Simulation summary

With transition-state theory on rev-vdW-DF2//r²SCAN+rVV10, we obtain for the reaction toluidine → C7H8N* + H* (by N-H scission, opening one of the surface's Si-N bonds; toluidine = p-toluidine) on a-Si3N4 surface bearing 4.3 NH2 groups and 4.3 NH groups per nm² (cell footprint 1.16 nm², gas pressure set to 10 Pa) (remark: this method missed its lab check on sticking probabilities; its edge-sharing tetrahedra may be unusually reactive; one patch of a glass that a learned potential made; the slab has a lower form) a log10 of the net rate per site in s⁻¹, ignoring competing reactions (150 °C) of -10.5, a log10 of the net rate per site in s⁻¹, ignoring competing reactions (250 °C) of -8.9, a log10 of the net rate per site in s⁻¹, ignoring competing reactions (350 °C) of -7.7 and a log10 of the net rate per site in s⁻¹, ignoring competing reactions (450 °C) of -7.2.
With transition-state theory on r²SCAN+rVV10, we obtain for the reaction C3H9OSi* + H2O → C3H10OSi + OH* at a full inhibitor layer of (dimethylamino)trimethylsilane (bound by SiMe3(NMe2) + H* → SiC3H9* + C2H7N; 3.4 per nm²) on amorphous TiO2 surface with an OH density of 4.1 nm⁻² (cell footprint 1.46 nm², gas pressure set to 10 Pa) (remark: this method missed its lab check on layers' densities and losses; one patch of a glass that a learned potential made) a log10 of the net rate per site in s⁻¹, ignoring competing reactions (150 °C) of -2.0, a log10 of the net rate per site in s⁻¹, ignoring competing reactions (250 °C) of -1.5, a log10 of the net rate per site in s⁻¹, ignoring competing reactions (350 °C) of -1.1 and a log10 of the net rate per site in s⁻¹, ignoring competing reactions (450 °C) of -0.8.
Calculations on the reaction [C5H7O2]* + HfCl4 → Cl* + [C5H7O2]HfCl3* at a full inhibitor layer of acetylacetone (enol) (bound by Hacac + OH* → C5H7O2* + H2O; 2.8 per nm²) on Cu2O(100) with a bridging OH density of 5.6 nm⁻², as a model of the native oxide on Cu (cell footprint 1.43 nm², gas pressure set to 10 Pa) with transition-state theory on rev-vdW-DF2//r²SCAN+rVV10 (remark: not checked against measurements; a product has no bond to the surface, and might desorb; from a constrained structure, not a true saddle; other bonds change too; the product can fall back, so it assumes a further step that takes 1 s; with estimated vibrations) yield a log10 of the net rate per site in s⁻¹, ignoring competing reactions (150 °C) of -3.2, a log10 of the net rate per site in s⁻¹, ignoring competing reactions (250 °C) of -3.6 and a log10 of the net rate per site in s⁻¹, ignoring competing reactions (350 °C) of -4.9.
With transition-state theory on ωB97M-V//r²SCAN+rVV10, we obtain for the reaction C5HF6O2* + H* → Hhfac at a full inhibitor layer of hexafluoroacetylacetone (enol) (bound by Hhfac + OH* → C5HO2F6* + H2O; 2.7 per nm²) on amorphous Al2O3 surface with an OH density of 7.2 nm⁻² (supercell area of 1.11 nm²) (remark: r2SCAN+rVV10 missed its lab check on layers' densities and losses; one patch of a glass that a learned potential made; the loss may only thin the layer; the slab has a lower form) a log10 of the net rate per site in s⁻¹, ignoring competing reactions (150 °C) of -4.2, a log10 of the net rate per site in s⁻¹, ignoring competing reactions (250 °C) of 0.2, a log10 of the net rate per site in s⁻¹, ignoring competing reactions (350 °C) of 3.2 and a log10 of the net rate per site in s⁻¹, ignoring competing reactions (450 °C) of 5.2.
With transition-state theory on ωB97M-V//r²SCAN+rVV10, we obtain for the reaction O-[C5H13O2Si]* + HfCp(NMe2)3 → O-Hf(C5H5)(NMe2)2* + [C5H13O2Si]NMe2 (HfCp(NMe2)3 = (cyclopentadienyl)tris(dimethylamido)hafnium) at a full inhibitor layer of trimethoxy(propyl)silane (bound by Si(nPr)(OMe)3 + H* → SiC5H13O2* + CH4O; 2.8 per nm²) on amorphous SiO2 surface with an OH density of 4.1 nm⁻² (cell footprint 1.45 nm², gas pressure set to 10 Pa) (remark: not checked against measurements; from a constrained structure, not a true saddle; one patch of a glass that a learned potential made; the final products' energy is unknown; the slab has a lower form; with estimated vibrations) a log10 of the net rate per site in s⁻¹, ignoring competing reactions (150 °C) of -43.1, a log10 of the net rate per site in s⁻¹, ignoring competing reactions (250 °C) of -35.8 and a log10 of the net rate per site in s⁻¹, ignoring competing reactions (350 °C) of -30.9.
With transition-state theory on rev-vdW-DF2//r²SCAN+rVV10, we obtain for the reaction HfCp2Cl2 → C10H9Cl2Hf* + H* (by C-H scission; HfCp2Cl2 = dichlorobis(cyclopentadienyl)hafnium) on bare molybdenum(110) (cell footprint 1.12 nm², gas pressure set to 10 Pa) (remark: this method missed its lab check on sticking probabilities; from a constrained structure, not a true saddle; with estimated vibrations) a log10 of the net rate per site in s⁻¹, ignoring competing reactions (150 °C) of 4.1, a log10 of the net rate per site in s⁻¹, ignoring competing reactions (250 °C) of 4.1, a log10 of the net rate per site in s⁻¹, ignoring competing reactions (350 °C) of 4.0 and a log10 of the net rate per site in s⁻¹, ignoring competing reactions (450 °C) of 4.0.
Calculations on the reaction O-H* + Hf(NMe2)4 → O-Hf(NMe2)3* + HNMe2 (Hf(NMe2)4 = tetrakis(dimethylamido)hafnium) on disordered RuO2 layer on Ru(0001), with 3.8 OH per nm² (a model of ruthenium's native oxide) (cell footprint 1.57 nm², gas pressure set to 10 Pa) with transition-state theory on r²SCAN+rVV10 (remark: this method missed its lab check on sticking probabilities; a structure isn't fully relaxed; includes a change of the surface's moments; includes a rearrangement of the surface; one patch of a glass that a learned potential made) yield a log10 of the net rate per site in s⁻¹, ignoring competing reactions (150 °C) of 4.1, a log10 of the net rate per site in s⁻¹, ignoring competing reactions (250 °C) of 4.1, a log10 of the net rate per site in s⁻¹, ignoring competing reactions (350 °C) of 4.0 and a log10 of the net rate per site in s⁻¹, ignoring competing reactions (450 °C) of 4.0.
With transition-state theory on HSE06-D3(BJ)//r²SCAN+rVV10, we obtain for the reaction O-H* + MoCl5 → O-MoCl4* + HCl at a full inhibitor layer of acetylacetone (enol) (bound by Hacac + OH* → C5H7O2* + H2O; 3.3 per nm²), less one molecule per cell, on amorphous HfO2 surface with an OH density of 6.7 nm⁻² (cell footprint 1.19 nm², gas pressure set to 10 Pa) (remark: not checked against measurements; its electronic state is in doubt; one patch of a glass that a learned potential made; with estimated vibrations) a log10 of the net rate per site in s⁻¹, ignoring competing reactions (250 °C) of 4.0, a log10 of the net rate per site in s⁻¹, ignoring competing reactions (400 °C) of 3.2 and a log10 of the net rate per site in s⁻¹, ignoring competing reactions (550 °C) of 2.6.
Calculations on the reaction Ge-H* + BCl3 → Ge-BCl2* + HCl on dimerized Ge(100)-(2×1) surface saturated with one H atom per dimer atom (cell footprint 1.28 nm², gas pressure set to 10 Pa) with transition-state theory on r²SCAN+rVV10 (remark: this method missed its lab check on sticking probabilities; with estimated vibrations) yield a log10 of the net rate per site in s⁻¹, ignoring competing reactions (150 °C) of -12.7, a log10 of the net rate per site in s⁻¹, ignoring competing reactions (250 °C) of -10.2, a log10 of the net rate per site in s⁻¹, ignoring competing reactions (350 °C) of -8.5 and a log10 of the net rate per site in s⁻¹, ignoring competing reactions (450 °C) of -7.2.
With transition-state theory on HSE06-D3(BJ)//r²SCAN+rVV10, we obtain for the reaction Cl* + PH3 → PH2* + HCl on dimerized Si(100)-(2×1) surface saturated with one Cl atom per dimer atom (cell footprint 1.18 nm², gas pressure set to 10 Pa) (remark: r2SCAN+rVV10 missed its lab check on sticking probabilities) a log10 of the net rate per site in s⁻¹, ignoring competing reactions (150 °C) of -7.3, a log10 of the net rate per site in s⁻¹, ignoring competing reactions (250 °C) of -5.7, a log10 of the net rate per site in s⁻¹, ignoring competing reactions (350 °C) of -4.6 and a log10 of the net rate per site in s⁻¹, ignoring competing reactions (450 °C) of -3.8.
With transition-state theory on rev-vdW-DF2//r²SCAN+rVV10, we obtain for the reaction HfCp(NMe2)3 → C11H22HfN3* + H* (by C-H scission; HfCp(NMe2)3 = (cyclopentadienyl)tris(dimethylamido)hafnium) at a full inhibitor layer of butylphosphonic acid (bound by BuPO3H2 → PC4H10O3* + ½ H2; 5.7 per nm²), less one molecule per cell, on bare ruthenium(0001) (cell footprint 1.57 nm², gas pressure set to 10 Pa) (remark: not checked against measurements; from a constrained structure, not a true saddle; the final products' energy is unknown; the reference layer relaxed to a lower form; with estimated vibrations) a log10 of the net rate per site in s⁻¹, ignoring competing reactions (150 °C) of -62.9, a log10 of the net rate per site in s⁻¹, ignoring competing reactions (250 °C) of -52.2 and a log10 of the net rate per site in s⁻¹, ignoring competing reactions (350 °C) of -44.9.
With transition-state theory on r²SCAN+rVV10, we obtain for the reaction [C5H4N]* + Mo(NtBu)2(NMe2)2 → NMe2* + [C5H4N]Mo(NtBu)2(NMe2)* (Mo(NtBu)2(NMe2)2 = bis(tert-butylimido)bis(dimethylamido)molybdenum) at a full inhibitor layer of pyridine (bound by pyridine → C5H4N* + ½ H2; 4.7 per nm²) on bare tungsten(110) (cell footprint 1.48 nm², gas pressure set to 10 Pa) (remark: not checked against measurements; from a constrained structure, not a true saddle; the final products' energy is unknown; with estimated vibrations) a log10 of the net rate per site in s⁻¹, ignoring competing reactions (150 °C) of -58.5, a log10 of the net rate per site in s⁻¹, ignoring competing reactions (250 °C) of -48.6 and a log10 of the net rate per site in s⁻¹, ignoring competing reactions (350 °C) of -41.9.
Calculations on the reaction O-H* + HfCp2Me2 → O-Hf(C5H5)2Me* + CH4 (HfCp2Me2 = bis(cyclopentadienyl)dimethylhafnium) on TiN(111) with a full monolayer of O at the next-layer N lattice sites and 1/3 ML H bonded to O (cell footprint 0.93 nm², gas pressure set to 10 Pa) with transition-state theory on optB88-vdW//r²SCAN+rVV10 (remark: r2SCAN+rVV10 missed its lab check on sticking probabilities; a higher saddle may lie on the way) yield a log10 of the net rate per site in s⁻¹, ignoring competing reactions (150 °C) of 2.4, a log10 of the net rate per site in s⁻¹, ignoring competing reactions (250 °C) of 1.7, a log10 of the net rate per site in s⁻¹, ignoring competing reactions (350 °C) of 1.2 and a log10 of the net rate per site in s⁻¹, ignoring competing reactions (450 °C) of 0.9.
With transition-state theory on r²SCAN+rVV10, we obtain for the reaction RuO4 → RuO3* + O* at a full inhibitor layer of ethanol (bound by EtOH → C2H5O* + ½ H2; 4.7 per nm²) on bare copper(111) (cell footprint 1.48 nm², gas pressure set to 10 Pa) (remark: not checked against measurements; from a constrained structure, not a true saddle; the inhibitors move aside, over an unknown barrier; the product can fall back, so it assumes a further step that takes 1 s; with estimated vibrations) a log10 of the net rate per site in s⁻¹, ignoring competing reactions (150 °C) of -2.2, a log10 of the net rate per site in s⁻¹, ignoring competing reactions (250 °C) of -1.6 and a log10 of the net rate per site in s⁻¹, ignoring competing reactions (350 °C) of -1.2.
With transition-state theory on optB88-vdW//r²SCAN+rVV10, we obtain for the reaction PCl3 → PCl2* + Cl* (opening one of the surface's Si-Ge bonds) on H/Si0.5Ge0.5(100)-(2×1) (two H per dimer, one on each atom) (cell footprint 1.22 nm², gas pressure set to 10 Pa) (remark: r2SCAN+rVV10 missed its lab check on sticking probabilities; a lower path may exist; one random arrangement of the alloy; with estimated vibrations) a log10 of the net rate per site in s⁻¹, ignoring competing reactions (150 °C) of -11.6, a log10 of the net rate per site in s⁻¹, ignoring competing reactions (250 °C) of -9.4, a log10 of the net rate per site in s⁻¹, ignoring competing reactions (350 °C) of -7.9 and a log10 of the net rate per site in s⁻¹, ignoring competing reactions (450 °C) of -6.9.
With transition-state theory on r²SCAN+rVV10, we obtain for the reaction [C4H9O3P]H* + MoCl5 → [C4H9O3P]MoCl4* + HCl at a full inhibitor layer of butylphosphonic acid (bound by BuPO3H2 + OH* → PC4H10O3* + H2O; 4.7 per nm²), less one molecule per cell, on amorphous Ta2O5 surface with an OH density of 4.7 nm⁻² (cell footprint 1.27 nm², gas pressure set to 10 Pa) (remark: not checked against measurements; a chelated product may be lower; from a constrained structure, not a true saddle; one patch of a glass that a learned potential made; the products lie above the transition state; the reference layer relaxed to a lower form; the separated products may be too high; the slab has a lower form; with estimated vibrations) a log10 of the net rate per site in s⁻¹, ignoring competing reactions (250 °C) of 4.1, a log10 of the net rate per site in s⁻¹, ignoring competing reactions (400 °C) of 3.8 and a log10 of the net rate per site in s⁻¹, ignoring competing reactions (550 °C) of 3.4.
Calculations on the reaction O-H* + Ru(tmm)(CO)3 → O-Ru(CO)3(tmm·H)* (Ru(tmm)(CO)3 = tricarbonyl(trimethylenemethane)ruthenium) at a full inhibitor layer of acetylacetone (enol) (bound by Hacac + OH* → C5H7O2* + H2O; 3.0 per nm²), less one molecule per cell, on m-ZrO2(-111) hydroxylated with 4.5 bridging OH nm⁻² (cell footprint 1.33 nm², gas pressure set to 10 Pa) with transition-state theory on rev-vdW-DF2//r²SCAN+rVV10 (remark: not checked against measurements; the product can fall back, so it assumes a further step that takes 1 s; the reference layer relaxed to a lower form; with estimated vibrations) yield a log10 of the net rate per site in s⁻¹, ignoring competing reactions (150 °C) of -19.5, a log10 of the net rate per site in s⁻¹, ignoring competing reactions (250 °C) of -18.3 and a log10 of the net rate per site in s⁻¹, ignoring competing reactions (350 °C) of -17.5.